LDA predicts that Sc2Cl2IBr3 [P1] has a volume of 29 Å³/atom.

HSE06+BSE predicts that KF (potassium fluoride) [Fm-3m] (+1.6% biaxial strain in the (111) plane) has a binding energy of the lowest direct exciton of 1.705 eV, an energy of the lowest bright exciton of 6.262 eV and a refractive index at 589 nm with excitons of 1.477. Experimentally, unstrained KF (Fm-3m) has an exciton binding energy of 0.9 eV (tightly bound (Frenkel) exciton). Experimentally, unstrained KF (rock-salt, Fm-3m) has a refractive index of 1.362 (at 589 nm, natural crystals).

MACE-MPA-0 (machine-learned potential) gives W₂Ta₂CN₃ [Pmm2] a shear modulus (Hill average) of 141.0 GPa, a Young's modulus (Hill average) of 376.7 GPa, a Poisson's ratio (Hill average) of 0.336, a longitudinal speed of sound in a polycrystal of 6.080 km/s, a transverse speed of sound in a polycrystal of 3.022 km/s and an elastic Debye temperature of 460.6 K.

BEEF-vdW predicts that CuAg₂GeTe₄ [I-42m] has a calculated band gap of 0.0 eV.

HSE06 predicts that Ga₃Pd₂Ca [P6/mmm] has a lowest optical phonon at the zone centre (negative if imaginary) of 69.01 cm⁻¹.

LDA predicts that Cu2AlGaI8 [C2] has a mean electron effective mass of 0.61 m_e.

r2SCAN predicts that Ga5N2As2Sb [R3m] (+2% biaxial strain in the (0001) plane, other dimensions held) (remark: without LO-TO splitting) has a highest zone-center phonon frequency of 622 cm-1.

r2SCAN+SOC gives Si3Ge7 [R3m] (+1% biaxial strain in the (0001) plane) a calculated band gap of 0.5 eV.

optB88-vdW predicts that W2GaC [P63/mmc] has a volume of 14 Å³/atom.

r2SCAN gives CdSnAsSb [I212121] a volume of 32 Å³/atom.

PET-OMAD-S (machine-learned potential) gives SnHgPb₃Te₅ [R3m] a volume of 32 Å³/atom.

r2SCAN+rVV10 predicts that CdCN₂ (cadmium cyanamide) [R-3m] (+1.5% uniaxial strain along [11-20], other dimensions held) has an energy relative to the unstrained cell of 1.116 meV/atom and a uniaxial stress, positive in tension of 1.806 GPa.

HSE06 gives Ag2PbBr4 [C2/m] (+1.5% biaxial strain in the (010) plane) (remark: doubtful: the k-points may have missed a band edge, or a crossing of bands) a calculated band gap of 3.5 eV.

PBEsol gives SnScMg₂ [P4/mmm] a phonon-limited resistivity at 300 K of 10 μΩ cm.

PBEsol gives InGa3Sb4 [Cm] a bulk modulus of 49 GPa.

PBEsol predicts that Sc3ZnAl2 [P4/mmm] (+1.5% biaxial strain in the (110) plane) has a volume of 19 Å³/atom.

DD-r2SCANH predicts that CuReO4 [I-4] has a calculated smallest direct gap of 3.630 eV.

HSE06 predicts that chalcopyrite CuBSe₂ (-3% uniaxial strain along [110]) has a calculated smallest direct gap of 2.534 eV.

r2SCAN predicts that LaInO₃ (lanthanum indate) [P6₃/mmc] (-2% uniaxial strain along [11-20]) (remark: without LO-TO splitting) has a highest zone-center phonon frequency of 633 cm-1.

r2SCAN predicts that Al₂BaH₂ [P-3m1] has a formation energy of -0.4 eV/atom.

r2SCAN+SOC gives Ga3Al2P2Sb3 [R3m] a formation energy of -0.4 eV/atom.

r2SCAN gives SnCuZr₂ [P4/mmm] a density of states within about 0.2 eV of the Fermi level of 0.769 states/eV per atom, a mean Fermi velocity of 3.681 10⁵ m/s, a Drude plasma energy (mean over directions) of 4.445 eV, a Drude plasma energy (in the basal plane) of 4.664 eV, a Drude plasma energy (along c) of 3.972 eV and a resistivity times mean free path, ρλ (mean over directions) of 11.20 10⁻¹⁶ Ω m².

r2SCAN+D3(BJ) gives Pt₃Ru₃MoTa [P-6m2] a volume of 15 Å³/atom.

HSE06 predicts that IrCu3Al2 [Cmmm] has a density of states within about 0.2 eV of the Fermi level of 0.340 states/eV per atom, a shear modulus (Hill average) of 57.93 GPa, a Young's modulus (Hill average) of 153.9 GPa, a Poisson's ratio (Hill average) of 0.328, a longitudinal speed of sound in a polycrystal of 4.962 km/s and a transverse speed of sound in a polycrystal of 2.508 km/s.

r2SCAN gives ZnTiF6 [Fm-3m] (-1.5% biaxial strain in the (001) plane) a lowest optical phonon at the zone centre (negative if imaginary) of -85.62 cm⁻¹, a mean electronic relative permittivity of 2.380, a long-wavelength refractive index (mean over directions) of 1.543 and a birefringence (extraordinary less ordinary index) of 0.003.

r2SCAN gives SrClBr [R-3m] (+1% biaxial strain in the (11-20) plane, other dimensions held) a static dielectric constant of 8.

rSCAN predicts that NbSiC [P4/nmm] has a volume of 12 Å³/atom.

r2SCAN gives TaLi₇O₆ [R3] (-2.25% biaxial strain in the (11-20) plane) a lattice constant c of 14.25 Å, a density of 4.334 g/cm³, a mean distance to the nearest neighbour of 1.892 Å, a shortest distance from O to its first shell of neighbours of 1.827 Å, a longest distance from O to its first shell of neighbours of 2.101 Å and a strain normal to the (11-20) plane of 1.956 %.

PBEsol gives MoCrB2 [Amm2] a volume of 9 Å³/atom.

LAK gives Cs3Li2Cl5 [Imm2] a calculated smallest direct gap of 6.012 eV.

HSE06 predicts that AlGaHgSc [Pmmm] has a transverse speed of sound in a polycrystal of 2.562 km/s and an elastic Debye temperature of 320.1 K.

PBEsol gives CoCuAl [P4/nmm] (remark: without LO-TO splitting) a highest zone-center phonon frequency of 328 cm-1.